{"formula": "P4N3Cl11", "sg": "R3", "case": "Si substituting for N, 1 in 6", "xc": "DFT (PBEsol)", "substitution energy [eV]": 3.00}
{"formula": "Ni2GeO4", "sg": "Fd-3m", "case": "Cl substituting for O, 1 in 32", "xc": "MS-B86bl", "remark": "doubtful: it includes the strain energy of another functional's geometry", "substitution energy [eV]": 3.60}
{"formula": "monoclinic Nb2AsP", "sg": "Pc", "case": "Ti(Nb) (next to 1 As and 5 P), site fraction 1/16", "xc": "HSE06 hybrid DFT", "remark": "doubtful: it includes the strain energy of another functional's geometry", "substitution energy [eV]": 0.16}
{"formula": "rhombohedral YLaSbTe", "sg": "R3m", "case": "Mn(Sb), site fraction 1/7", "xc": "HSE06 hybrid DFT", "remark": "doubtful: it includes the strain energy of another functional's geometry", "substitution energy [eV]": 6.55}
{"formula": "Nb8As3P5", "sg": "Amm2", "case": "O substituting for P (site 4 of 4), 1 in 10", "xc": "mBEEF", "remark": "doubtful: it includes the strain energy of another functional's geometry", "substitution energy [eV]": -0.37}
{"formula": "orthorhombic MoTa3S6Se2", "sg": "Imm2", "case": "Bi(Ta) (next to 4 S and 2 Se), site fraction 1/6", "xc": "OFR2", "remark": "doubtful: it includes the strain energy of another functional's geometry", "substitution energy [eV]": 4.99}
{"formula": "Be2SSe", "sg": "I-42d", "case": "Br substituting for S, 1 in 8", "xc": "SOGGA11", "substitution energy [eV]": 2.75}
{"formula": "monoclinic AlGa6Sb7", "sg": "Cm", "case": "Pb(Ga) (site 2 of 6), site fraction 1/18", "xc": "HSE06 hybrid DFT", "remark": "doubtful: it includes the strain energy of another functional's geometry", "substitution energy [eV]": 1.49}
{"formula": "trigonal Ga6P3AsSb2", "sg": "P3m1", "case": "Se(Sb) (site 2 of 2), site fraction 1/6", "xc": "HSE06 hybrid DFT", "remark": "doubtful: it includes the strain energy of another functional's geometry", "substitution energy [eV]": -0.15}
{"formula": "La3YPt8", "sg": "Cm", "case": "Ag substituting for Pt (site 1 of 4), 1 in 24", "xc": "rMS-RPBEl", "remark": "doubtful: it includes the strain energy of another functional's geometry", "substitution energy [eV]": 1.53}
{"formula": "gamma-titanium aluminide", "sg": "P4/mmm", "case": "Ge(Al), site fraction 1/16", "xc": "DFT-LDA", "remark": "doubtful: it includes the strain energy of another functional's geometry", "substitution energy [eV]": -0.34}
{"formula": "Mn2MgO8", "case": "Re(Mn) in a sheet, site fraction 1/6", "xc": "DFT (PBEsol)", "substitution energy [eV]": -2.24}
{"formula": "NaCl-type tin selenide", "case": "Zn(Sn), site fraction 1/16", "xc": "AM05", "substitution energy [eV]": 0.32}
{"formula": "tetragonal SnHgK2Se4", "sg": "I-42m", "case": "In(Hg), site fraction 1/4", "xc": "PET-OMat-S (machine-learned potential)", "substitution energy [eV]": -0.71}
{"formula": "Cr2B", "sg": "I4/mcm", "case": "Cl substituting for B, 1 in 8", "xc": "r2SCAN+SOC", "substitution energy [eV]": 4.50}
{"formula": "Ca2Zn2Bi3", "sg": "P-1", "case": "Pb substituting for Bi (next to 1 Bi, 6 Ca and 1 Zn), 1 in 12", "xc": "MACE-MPA-0 (machine-learned potential)", "substitution energy [eV]": 0.47}
{"formula": "orthorhombic AlCr4B6", "sg": "Cmmm", "case": "Ge(Al), site fraction 1/4", "xc": "DFT (PBEsol)", "substitution energy [eV]": 1.27}
{"formula": "tetragonal AlGa3In2Sb6", "sg": "P-4m2", "case": "Ge(Sb) (site 1 of 3), site fraction 1/12", "xc": "BLYP+D3(BJ)", "remark": "doubtful: it includes the strain energy of another functional's geometry", "substitution energy [eV]": 0.62}
{"formula": "Zr6VSb2", "sg": "P31m", "case": "In substituting for Sb, 1 in 6", "xc": "MS-PBEl", "remark": "doubtful: it includes the strain energy of another functional's geometry", "substitution energy [eV]": 1.37}
{"formula": "cubic SnNbK2O6", "sg": "Fm-3m", "case": "Ga(Sn), site fraction 1/4", "xc": "DFT (PBEsol)", "substitution energy [eV]": 1.77}
{"formula": "tetragonal Pt9V2Ti", "sg": "P4/mmm", "case": "Ta(V), site fraction 1/8", "xc": "r2SCAN meta-GGA", "substitution energy [eV]": -0.91}
{"formula": "Rb₂Mo₃As₃", "sg": "P-6m2, #187", "case": "substitutional potassium impurity at the rubidium site (site 1 of 2), 1 in 8", "xc": "r2SCAN+D3(BJ)-ATM", "substitution energy [eV]": 0.10}
{"formula": "ZrNbZn6", "sg": "P4/mmm", "case": "Mg substituting for Zn (next to 4 Nb and 8 Zn), 1 in 24", "xc": "DFT (PBEsol)", "substitution energy [eV]": 0.44}
{"formula": "rhombohedral Mn2InBiO6", "sg": "R3", "case": "Sb(Bi), site fraction 1/4", "xc": "vdW-DF-C09", "remark": "doubtful: it includes the strain energy of another functional's geometry", "substitution energy [eV]": 2.84}
{"formula": "hexagonal GaAgSc", "sg": "P63/mmc", "case": "Ta(Sc), site fraction 1/12", "xc": "DFT (PBEsol)", "substitution energy [eV]": 1.51}
{"formula": "Ga2S2Te", "sg": "I41md", "case": "As substituting for Te, 1 in 6", "xc": "BEEF-vdW", "remark": "doubtful: it includes the strain energy of another functional's geometry", "substitution energy [eV]": 1.19}
{"formula": "rhombohedral Al6CuLa2Si4", "sg": "R-3m", "case": "Sr(La), site fraction 1/8", "xc": "PET-MAD-S 1.6 (machine-learned potential)", "substitution energy [eV]": 0.59}
{"formula": "hexagonal AuCaP", "sg": "P63/mmc", "case": "Si(P), site fraction 1/8", "xc": "r2SCAN meta-GGA", "substitution energy [eV]": 0.66}
{"formula": "tetragonal GaNi7As2", "sg": "I4/mmm", "case": "Si(As), site fraction 1/10", "xc": "HSE06 hybrid DFT", "substitution energy [eV]": -0.32}
{"formula": "tetragonal AlGa3Sb4", "sg": "P-4m2", "case": "In(Ga) (site 1 of 2), site fraction 1/12", "xc": "DFT-LDA", "remark": "doubtful: it includes the strain energy of another functional's geometry", "substitution energy [eV]": 0.18}
{"formula": "orthorhombic Ag2TeSe4", "sg": "Pbam", "case": "As(Se) (2-fold site), site fraction 1/16", "xc": "HSE06 hybrid DFT", "remark": "doubtful: the cells may differ in a second way, such as a distortion that only some of them made, so their differences needn't come from the stated change", "substitution energy [eV]": -0.38}
{"formula": "ε-indium monoselenide", "case": "Ag(In) (site 1 of 2), site fraction 1/16", "xc": "r2SCAN+rVV10", "remark": "doubtful", "substitution energy [eV]": 2.11}